First-principles data

r2SCAN+rVV10 predicts that the (031) surface of AgZnInTe3 (space group C2221) has an E_surf of 0.44 J/m2.

r2SCAN+rVV10 predicts that CdMgTe4Zn2(103) (space group I-42m, #121) has an E_surf of 0.54 J/m2.

r2SCAN+rVV10 predicts that Ba5Bi2O2(100) (space group C2/m, #12) has an E_surf of 0.55 J/m2.

DFT (r2SCAN) predicts that BeP2Si(101) (space group I-42d, #122) has an E_surf of 1.29 J/m2.